Computed values

| formula | symmetry | system | method | result |
|---|---|---|---|---|
| Co2Mo | Cmcm, #63 | - | r2SCAN | lowest zone-center optical phonon frequency (negative if imaginary) 123.6 cm⁻¹ |
| Sr2Sc2O5 | C2/m | at 10 GPa | PBEsol | lowest zone-center optical phonon frequency (negative if imaginary) 129.2 cm⁻¹; mean clamped-ion dielectric constant 4.342; static refractive index n(0) averaged over directions 2.084 |
| GaCuCoTi | F-43m, #216 | at 4 GPa | PET-OMat-S (machine-learned potential) | lowest zone-center optical phonon frequency (negative if imaginary) 134.3 cm⁻¹ |
| ZnAu2CdBa | F222, #22 | - | SevenNet-l3i5 (machine-learned potential) | lowest zone-center optical phonon frequency (negative if imaginary) 36.96 cm⁻¹ |
| Zr4AuInN2 | P-6m2 | - | HSE06 | lowest zone-center optical phonon frequency (negative if imaginary) 62.43 cm⁻¹ |
| Sr2H4SeS3 | Cm, #8 | -2% uniaxial strain along [001] | r2SCAN+D3(BJ) | lowest zone-center optical phonon frequency (negative if imaginary) 29.64 cm⁻¹ |
| Zn3MgSe4 | R3m, #160 | on the lattice of CdZn3Se4 | PBEsol | lowest zone-center optical phonon frequency (negative if imaginary) 38.69 cm⁻¹ |
| TiGe | P213 | on the lattice of CrGe | HSE06 | lowest zone-center optical phonon frequency (negative if imaginary) -39.84 cm⁻¹ |